Simulation summary

| Formula | Symmetry | Method | Formation energy from the elements [eV/atom] |
|---|---|---|---|
| AgInW<sub>2</sub>O<sub>8</sub> (silver indium tungstate) | P2/c, monoclinic | r2SCAN+rVV10 | -2.02 |